Computed values

r2SCAN with spin–orbit coupling run on Zn₄B₆O₁₂Se (I-43m, No. 217), CB electrons finished: peak relaxation-time-normalized power factor at 300 K = 2.8 ×10¹⁰ W/(m K² s), peak relaxation-time-normalized power factor at 600 K = 7.7 ×10¹⁰ W/(m K² s), peak relaxation-time-normalized power factor at 900 K = 14 ×10¹⁰ W/(m K² s)
r2SCAN run on RbSmP₄O₁₂ (C2/c, No. 15) finished: electron Fröhlich coupling constant = 3.31, polaron binding energy for electrons = 164 meV, polaronic electron mass = 1.0 m0, mean LO phonon frequency ωLO = 47 meV
r2SCAN run on Cs₂TeOF₄ (Cmcm, No. 63) finished: optical dielectric constant = 2.44, ionic permittivity = 5.47, refractive index = 1.56, birefringence = 0.044, normal-incidence reflectance below the band gap = 0.048, electronic part of the polarisability (αel) = 13.6 Å³ per formula unit
r2SCAN run on Mg₂GeSiN₄ (Pmn2₁, No. 31) finished: NLO coefficient d_powder = 0.89 pm/V, max. d_SHG (all polarizations parallel) = 1.40 pm/V, Miller's delta = 0.023 pm/V
r2SCAN run on SrYAgSe2S (Cmcm), at 600 K finished: lattice thermal conductivity (kL) = 0.79 W/(m K), isotopically pure lattice thermal conductivity = 0.79 W/(m K), κL at 100 nm grain size = 0.69 W/(m K), phononic thermal diffusivity = 0.48 mm²/s, volumetric heat capacity at constant volume = 1.66 MJ/(m³ K), Cv-weighted anharmonic phonon linewidth as % of frequency = 6.6
r2SCAN run on Na5Gd4Si4O16F (I-4) finished: root-mean-square displacement of Na along one axis at 298 K = 0.132 Å, root-mean-square displacement of Gd along one axis at 298 K = 0.068 Å, root-mean-square displacement of Si along one axis at 298 K = 0.068 Å, root-mean-square displacement of O along one axis at 298 K = 0.094 Å, root-mean-square displacement of F along one axis at 298 K = 0.107 Å
r2SCAN run on HgGa₄P₄Se (R3m, No. 160) (remark: signs depend on the cell's orientation) finished: electro-optical coefficient r22 = 4.30 pm/V, electro-optical coefficient r51 = 3.15 pm/V, electro-optical coefficient r33 = -2.70 pm/V, electro-optical coefficient r13 = 1.41 pm/V
HSE06 with spin–orbit coupling run on calcium gallium oxide (CaGa₄O₇) (C2/c, No. 15), CB electrons finished: peak relaxation-time-normalized power factor at 300 K = 2.5 ×10¹⁰ W/(m K² s), peak relaxation-time-normalized power factor at 600 K = 7.1 ×10¹⁰ W/(m K² s), peak relaxation-time-normalized power factor at 900 K = 13 ×10¹⁰ W/(m K² s)